With PBEsol, we obtain for PbHgSe<sub>2</sub> in P3m1 an atomic volume of 29 Å^3/atom.
Calculations on CdInGaGeN4 in I-4 with PBEsol yield an atomic volume of 13 Å^3/atom.
Calculations on MgZn4S2Se3 in R3m with GW (G₀W₀@r²SCAN) yield a computed energy band gap of 3.0 eV.
With rMS-RPBEl, we obtain for CuAu-ordered CuInS2 in P-4m2 (-1% uniaxial strain along [110]) a strain energy E<sub>s</sub> of -0.016 meV atom⁻¹ and a uniaxial stress (+ tensile, − compressive) of -0.432 GPa.
Calculations on dihafnium nitride in I4<sub>1</sub>/amd with vdW-DF-cx yield an electronic density of states near the Fermi level (within about 0.2 eV) of 0.412 states/eV per atom.
Calculations on Ba<sub>2</sub>Mg<sub>4</sub>CoPt in Amm2 (Amm2 ordering, 44% unlike pairs) with r2SCAN yield a magnetization M of 0.2 μB per atom.
Calculations on LaAu<sub>4</sub>Al<sub>3</sub> in P4/mmm (lattice fixed to that of LaAu<sub>4</sub>Ga<sub>3</sub>) with r2SCAN yield a computed energy band gap of 0.0 eV.
Calculations on SbAl4PAs4 in Imm2 (at 8 GPa) with r2SCAN yield a unit-cell edge length a of 3.868 Å, a length of lattice vector b of 3.876 Å, a lattice parameter c of 29.32 Å, a mass density of 4.233 g cm⁻³, a nearest-neighbor distance averaged over all atoms of 2.393 Å and a minimum first-shell coordination distance d<sub>min</sub> of Sb of 2.699 Å.
Calculations on CrFe2Ni5 in I4/mmm with PBEsol (remark: doubtful) yield an elastic modulus C<sub>13</sub> of 168.6 GPa, an elastic modulus C<sub>33</sub> of 329.4 GPa, an elastic modulus C<sub>44</sub> of 155.2 GPa, a largest local magnetic moment (spin contribution) of 2.575 μB, a ν<sub>H</sub> of 0.278 and an aggregate compressional wave velocity V<sub>P</sub> of 6.382 km/s.
Calculations on CaPt3B in P4mm with TM yield an atomic volume of 15 Å^3/atom.
Calculations on Cd<sub>2</sub>Hg<sub>2</sub>ZnSe<sub>5</sub> in I-4m2 (under uniaxial strain of +2% in the [001] direction, other dimensions fixed) with HSE06 yield a nearest-neighbor distance averaged over all atoms of 2.631 Å, a minimum first-shell coordination distance d<sub>min</sub> of Zn of 2.526 Å and a longest Zn–X distance (X = first-shell neighbor) of 2.526 Å.
Calculations on CoNiW<sub>2</sub>P<sub>4</sub> in P-3m1 (at 4.5 GPa) with LDA (VWN) yield a computed energy band gap of 0.0 eV.